Simulation summary

[r2SCAN] UZr2N3 [P-3m1], temperature: 300 (remark: without scattering by electrons or spins; metallic, and in good metals electrons carry most of the heat; the lattice part leaves out scattering by electrons, so may be too high): lattice thermal conductivity in its best direction at 300 K by the Boltzmann equation in r2SCAN = 40.72 W/(m K), mean lattice thermal conductivity with one isotope of each element at 300 K by the Boltzmann equation in r2SCAN = 38.48 W/(m K), lattice thermal conductivity along a at 300 K by the Boltzmann equation in r2SCAN = 40.72 W/(m K), lattice thermal conductivity along b at 300 K by the Boltzmann equation in r2SCAN = 40.72 W/(m K), lattice thermal conductivity along c at 300 K by the Boltzmann equation in r2SCAN = 13.31 W/(m K)
[r2SCAN+rVV10] wurtz-stannite Cu2CdSiSe4, temperature: 300: lattice thermal conductivity in its best direction at 300 K by the Boltzmann equation in r2SCAN = 3.18 W/(m K), mean lattice thermal conductivity with one isotope of each element at 300 K by the Boltzmann equation in r2SCAN = 2.81 W/(m K), share of the heat-carrying phonons' scattering that is by four-phonon collisions at 300 K by the Boltzmann equation in r2SCAN = 15.4 %, free path beyond which half of the heat is carried at 300 K by the Boltzmann equation in r2SCAN = 131.0 nm, lattice thermal conductivity along a at 300 K by the Boltzmann equation in r2SCAN = 3.01 W/(m K), lattice thermal conductivity along b at 300 K by the Boltzmann equation in r2SCAN = 2.16 W/(m K)
[r2SCAN] Ga7Te10 [R32], temperature: 300: lattice thermal conductivity in its best direction at 300 K by the Boltzmann equation in r2SCAN = 1.85 W/(m K), mean lattice thermal conductivity with one isotope of each element at 300 K by the Boltzmann equation in r2SCAN = 1.41 W/(m K), share of the heat-carrying phonons' scattering that is by four-phonon collisions at 300 K by the Boltzmann equation in r2SCAN = 13.7 %, free path beyond which half of the heat is carried at 300 K by the Boltzmann equation in r2SCAN = 113.6 nm, lattice thermal conductivity along a at 300 K by the Boltzmann equation in r2SCAN = 1.17 W/(m K), lattice thermal conductivity along b at 300 K by the Boltzmann equation in r2SCAN = 1.17 W/(m K)